1. YAG (YAG), substitutional P on the Y site (P_Y): DFT-HSE06 distance from the P atom to its nearest neighbour, O (charge -2) 1.80 Å, displacement of the P atom from the lattice site (charge -2) 1.01 Å